Calculations on cubic RhScLiSb (F4̄3m) with PBEsol yield a crystallographic density Dx of 7.15 g/cm3 and an energy above the convex hull of competing phases of -29 meV per atom.
Calculations on rhombohedral AlSiTe (R3̄m) with optB86b-vdW yield a crystallographic density Dx of 3.72 g/cm3 and an energy above the convex hull of competing phases of 3 meV per atom.
With r2SCAN+rVV10, we obtain for cubic PaC (Fm3̄m) a crystallographic density Dx of 12.37 g/cm3, an energy above the convex hull of competing phases of -52 meV per atom, a cohesive energy per atom of 7.86 eV per atom and an electronic density of states at the Fermi level N(EF) of 0.76 per eV per atom.
Calculations on trigonal Al₆Cu₃Co (P3̄m1) with r²SCAN yield a crystallographic density Dx of 4.83 g/cm3, an energy above the convex hull of competing phases of -10 meV per atom, a cohesive energy per atom of 4.11 eV per atom and an electronic density of states at the Fermi level N(EF) of 0.21 per eV per atom.
With r²SCAN, we obtain for tetragonal Ag₂NdGe₂ (I4/mmm) a crystallographic density Dx of 8.27 g/cm3, an energy above the convex hull of competing phases of -19 meV per atom and an electronic density of states at the Fermi level N(EF) of 0.21 per eV per atom.
With r2SCAN+rVV10, we obtain for Ag2HgBr4 (Cmmm) a crystallographic density Dx of 6.56 g/cm3, an energy above the convex hull of competing phases of 9 meV per atom and a cohesive energy per atom of 2.33 eV per atom.
With r²SCAN, we obtain for orthorhombic AlGePN₄ (I2₁2₁2₁) a crystallographic density Dx of 4.32 g/cm3, an energy above the convex hull of competing phases of -18 meV per atom and a cohesive energy per atom of 4.99 eV per atom.
With r2SCAN+D4, we obtain for monoclinic BiAsO₂S (P2₁/c) a crystallographic density Dx of 6.24 g/cm3 and an energy above the convex hull of competing phases of 52 meV per atom.
Calculations on tetragonal SnCdK₂Te₄ (I4̄) with r²SCAN yield a crystallographic density Dx of 4.23 g/cm3 and a cohesive energy per atom of 2.63 eV per atom.
Calculations on hexagonal Zn₃Co (P6₃/mmc) with r²SCAN yield a crystallographic density Dx of 8.27 g/cm3, an energy above the convex hull of competing phases of 58 meV per atom, a cohesive energy per atom of 2.29 eV per atom and an electronic density of states at the Fermi level N(EF) of 0.40 per eV per atom.
Calculations on tetragonal Th₂ScO₂S₃ (I4/mmm) with r2SCAN+rVV10 yield a crystallographic density Dx of 7.10 g/cm3, an energy above the convex hull of competing phases of 81 meV per atom, a cohesive energy per atom of 6.96 eV per atom and an electronic density of states at the Fermi level N(EF) of 0.33 per eV per atom.
With r²SCAN, we obtain for rhombohedral AlBiCl₆ (R3) a crystallographic density Dx of 3.32 g/cm3, an energy above the convex hull of competing phases of 26 meV per atom and a cohesive energy per atom of 3.16 eV per atom.
With r²SCAN, we obtain for rhombohedral Al₄Li₃AsS₆ (R3) a crystallographic density Dx of 2.32 g/cm3, an energy above the convex hull of competing phases of 5 meV per atom and a cohesive energy per atom of 4.18 eV per atom.
With r²SCAN, we obtain for trigonal CaB₂O₄ (P3̄c1) a crystallographic density Dx of 1.49 g/cm3 and a cohesive energy per atom of 6.45 eV per atom. Experiment gives CaB2O4 (calciborite, Pccn) a density of 2.885 g/cm³ (X-ray density).
With r²SCAN, we obtain for orthorhombic Ir₂Rh₃Sr₂B₄ (Fmmm) a crystallographic density Dx of 9.55 g/cm3, an energy above the convex hull of competing phases of 37 meV per atom, a cohesive energy per atom of 5.98 eV per atom and an electronic density of states at the Fermi level N(EF) of 0.40 per eV per atom.
With r²SCAN, we obtain for trigonal SrGe₃Si₄ (P3̄m1) a crystallographic density Dx of 3.83 g/cm3 and an electronic density of states at the Fermi level N(EF) of 0.04 per eV per atom.
With r²SCAN, we obtain for rhombohedral W₂Ba₃O₉ (R3̄c) a crystallographic density Dx of 7.35 g/cm3, an energy above the convex hull of competing phases of -2 meV per atom and a cohesive energy per atom of 6.30 eV per atom.
Calculations on triclinic RePbO₄F (P1̄) with r2SCAN+rVV10 yield a crystallographic density Dx of 7.09 g/cm3, an energy above the convex hull of competing phases of 35 meV per atom and a cohesive energy per atom of 5.24 eV per atom.
With r²SCAN, we obtain for orthorhombic AlBeAsTe (Pmn2₁) a crystallographic density Dx of 4.34 g/cm3, an energy above the convex hull of competing phases of 16 meV per atom and a cohesive energy per atom of 3.66 eV per atom.
With r²SCAN, we obtain for orthorhombic SnRb₅P₃ (Pnma) a crystallographic density Dx of 3.21 g/cm3, an energy above the convex hull of competing phases of 14 meV per atom and a cohesive energy per atom of 2.35 eV per atom.
Calculations on NaC4 (R-3m) with r2SCAN+rVV10 yield a crystallographic density Dx of 1.47 g/cm3, an energy above the convex hull of competing phases of 38 meV per atom, a cohesive energy per atom of 6.36 eV per atom and an electronic density of states at the Fermi level N(EF) of 0.23 per eV per atom.
With r2SCAN+rVV10, we obtain for Ba6Pt2TlBi (Amm2) a crystallographic density Dx of 6.68 g/cm3, an energy above the convex hull of competing phases of 46 meV per atom, a cohesive energy per atom of 3.81 eV per atom and an electronic density of states at the Fermi level N(EF) of 0.50 per eV per atom.
With r²SCAN, we obtain for diamond cubic Si (Fd3̄m) a crystallographic density Dx of 2.32 g/cm3, an energy above the convex hull of competing phases of -1 meV per atom and a cohesive energy per atom of 4.67 eV per atom. Experiment gives it a density of 2.33 g/cm³ (cubic, 298 K) and a cohesive energy of 4.63 eV per atom (experimental).
Calculations on Be2SnAs6 (C2/m) with r²SCAN yield a crystallographic density Dx of 4.88 g/cm3, an energy above the convex hull of competing phases of 49 meV per atom and a cohesive energy per atom of 3.26 eV per atom.